Computed values

We ran r2SCAN meta-GGA on EuCeOS2 (P4/nmm, No. 129) and found that its formation energy is -2.77 eV/atom.

When CuNiSr2Ge4 (Amm2, No. 38) is calculated with r2SCAN meta-GGA, the shear modulus is 42.0 GPa, the Young's modulus is 105 GPa, the Poisson ratio is 0.26, the density is 6.04 g/cm³, the hydrostatic bulk modulus is 70.4 GPa and the universal anisotropy index is 0.27.

We ran r2SCAN meta-GGA on Y6SiP2S3 (C2/m, No. 12) and found that its band centre from the Fermi level (filled shells, S 3p) is -5.00 eV.

We ran r2SCAN meta-GGA on ZnCuP (P3m1, No. 156) and found that its absorption of a small sphere in water (400 to 700 nm) is 9.7 μm²/μm³ and its absorption of a small sphere in water (700 to 1350 nm) is 6.2 μm²/μm³.

We ran r²SCAN+rVV10 on Tl2Na2Se3 (C2/m, No. 12) and found that its mean Bader basin volume (Na) is 10.4 Å³, its mean Bader basin volume (Tl) is 31.5 Å³ and its mean Bader basin volume (Se) is 39.3 Å³.

We ran r2SCAN meta-GGA on RbErSeO3Cl2 (P2_1/c, No. 14) and found that its field gradient Vzz (Rb) is 3.79 ×10²¹ V/m², its field gradient's asymmetry (Rb) is 0.82, its quadrupole coupling size (Rb) is 12.2 MHz, its highest NQR line (Rb) is 6.76 MHz, its field gradient Vzz (Se) is -35.7 ×10²¹ V/m² and its field gradient's asymmetry (Se) is 0.14.

We ran r2SCAN meta-GGA on Zr4Mg3 (P6_3/m, No. 176) and found that its states at the Fermi level is 0.79 per eV per atom.

When Ru5Ta4Ge (P4/mmm, No. 123) is calculated with r2SCAN meta-GGA, the volume is 15.3 Å³/atom.